DFT-r2SCAN run on amorphous 5:1:6 indium-gallium-zinc oxide, O atom (bonded to 3 In and 1 Zn; 3.26 Å from the defect) at an O vacancy (charge 0; the missing O was bonded to 3 In and 1 Zn; nearest metals Zn at 1.6 Å, In at 2.1 Å, In at 2.3 Å, In at 2.8 Å and In at 2.9 Å) (remark: not checked against measurements; a learned potential made the glass; with the core hole its sign may differ) finished: initial-state O 1s core-level binding energy shift relative to the O average in the defect-free film = 0.45 eV, initial-state contribution to the O 1s binding energy shift, referenced to the same atom with no defect present = -0.01 eV